crystal & space group & case & observed & functional & computed band gap [eV] \\
\hline
FePt2Ni & P4/mmm & -1.5% uniaxial strain along [001] & - & HSE06 hybrid DFT & 0.00 \\
Ta5W & C2/m & - & - & HSE06 hybrid DFT & 0.00 \\
NaTe & P-1 & - & - & GGA-PBEsol & 0.55 \\
AgSn4 & I4/mmm & - & - & HISS & 0.00 \\
NaGaSe2O8 & C2/m & with the lattice vectors of AgGaSe2O8 & - & HSE12s & 5.55 \\
LuCo2BGe & I4mm & - & - & MS2 & 0.00 \\
Ta2PtPd & Cmmm & - & - & PBEsol+DMFT & 0.00 \\
RbCaH2F & P4/mmm & +1.6% uniaxial strain along [100], other dimensions held & - & HSE06 hybrid DFT & 4.25 \\
Sr3Mg3N2Sb2 & Fmmm & - & - & HSE06 hybrid DFT & 0.00 \\
orthorhombic LaLuO3 & - & (001)-plane biaxial strain: +2%, cell clamped out of plane & unstrained LaLuO3 (perovskite, Pnma): optical gap = 5.6 eV & ωB97X & 11.17 \\
SrCa2S3 & P-3m1 & with the lattice vectors of SrCa2Se3 & - & GGA-PBEsol & 2.42 \\
PbCd3S4 & I-42m & - & - & DSH & 2.67 \\